Calculations on Li on Al's site next to Sc on Al's site in wurtzite AlN [P63mc] (charge 0, spin 1, about Cs symmetry) with HSE06 yield a net spin on all the Al atoms of 0.00 electrons, a net spin on all the Li atoms of 0.07 electrons, a net spin on all the N atoms of 1.92 electrons and a net spin on all the Sc atoms of 0.01 electrons. With r2SCAN on HSE06 geometries, we obtain for Be on Al's site in alpha-Al2O3 [R-3c] (charge +1, spin 1, about C1 symmetry) a net spin on all the Al atoms of -0.04 electrons, a net spin on all the Be atoms of 0.00 electrons and a net spin on all the O atoms of 2.04 electrons.